r²SCAN+rVV10 gives a neutral S atom on N's site in clean GaN(0001)-(2×2) with Ga adatoms (cell cross-section 1.05 nm² parallel to the surface) (remark: this method missed its lab check; may include the trapping of the dopant's carrier; the polar slab has an unscreened field) a segregation energy from the sixth atomic layer to the second atomic layer (negative if favourable) of -1.67 eV and a segregation energy from the sixth atomic layer to the fourth atomic layer (negative if favourable) of -0.45 eV.
DFT-PBEsol gives GaN (wurtzite), Sr content 16.7% and Ge content 16.7% of cation sites (zero pressure, single Ga32Sr8Ge8N48 SQS realization, lowest switching path found with all atoms free to move independently, 48 f.u.) (remark: not checked against measurements) a switching barrier of 68.8 meV per formula unit.
HSE06 on r²SCAN geometries predicts that BP (F-43m) at 6.25% Si occupancy of the B site (2.7×10²¹ Si atoms per cm³) (periodically repeated neutral dopants, lattice constants fixed at the undoped r2SCAN values, no SOC) (remark: this method missed its lab check) has an optical effective mass of the electrons of 0.429 m_e and a unscreened plasma energy of 2.93 eV.
DFT-r2SCAN predicts that an O atom (bonded to 2 In and 2 Ga; 3.30 Å from the defect) at an O vacancy with one H 2.3 Å away (charge +1; as H on metal; the missing O was bonded to 1 In, 1 Ga and 2 Zn; the metals nearest to the vacant site are Ga at 2.0 Å, Zn at 2.2 Å, Zn at 2.4 Å, In at 3.0 Å and Ga at 3.1 Å) in amorphous InGaZnO4 (remark: such values missed their lab check; a learned potential made the glass; the sign means little, as η is near 1) has a quadrupole coupling C_Q of ¹⁷O of 3.13 MHz and a field-gradient asymmetry η of 0.94.